Calculations on breakdown of Rh(CH$_2$CHCH$_2$)(CO)$_2$* into Rh(CH$_2$CHCH$_2$)(CO)* and CO* on an Rh(211) surface carrying a preadsorbed H layer of 11.2 atoms per nm² (slab area 1.07 × 10⁻¹⁴ cm² per cell) with optB88-vdW//rev-vdW-DF2 (remark: the same calculation in rev-vdW-DF2 missed its lab check on clean surfaces' barriers; it binds differently on the clean surface) yield a TS energy shift, covered minus clean surface, gas-referenced of 1.20 eV.
Calculations on the elementary step Ir(acac)3* → Ir(CH$_3$C(O)CC(CH$_3$)O)(acac)2* + H* on Ir(211) with 2.2 Si nm⁻² preadsorbed (1.82 nm² cell, acac: acetylacetonate) with rev-vdW-DF2 (remark: this method missed its lab check on clean surfaces' barriers; the barrier may be far too high, as the path may not begin at the reactant's lowest pose; the clean surface was searched harder than the layer) yield a TS energy shift, covered minus clean surface, gas-referenced of 0.58 eV.
With optB88-vdW//rev-vdW-DF2, we obtain for the NH$_3$* → NH$_2$* + H* step on ruthenium(0001) carrying 1.9 preadsorbed N,N'-dimethylacetamidinate (Me-amd) ligands per nm² (1.59 nm² cell, Me-amd: N,N'-dimethylacetamidinate) (remark: the same calculation in rev-vdW-DF2 missed its lab check on clean surfaces' barriers; the clean surface's cell may differ in width) a TS energy shift, covered minus clean surface, gas-referenced of 0.15 eV.
Calculations on bond scission H$_2$O$_2$* → OOH* + H* on Mo(110) bearing 1.1 coadsorbed toluene per nm² (slab area 1.75 × 10⁻¹⁴ cm² per cell) with optB88-vdW//rev-vdW-DF2 (remark: the same calculation in rev-vdW-DF2 missed its lab check on clean surfaces' barriers; only an estimate, as no saddle converged; a reactant or product has no intact minimum; the clean surface's cell may differ in width; the clean surface's value is doubtful) yield a TS energy shift, covered minus clean surface, gas-referenced of 0.00 eV.